Computed values

1. MgMoF6 (C2/m), S substituting for F (site 1 of 2), 1 in 24: rVV10 ΔE<sub>sub</sub> 3.73 eV
2. Ti<sub>2</sub>VMoC<sub>4</sub> (R3m), hafnium at the titanium position (site 1 of 2), site fraction 1/8: SevenNet-0 (machine-learned potential) (remark: doubtful: the cells may differ in a second way, such as a distortion that only some of them made, so their differences needn't come from the stated change) ΔE<sub>sub</sub> 0.00 eV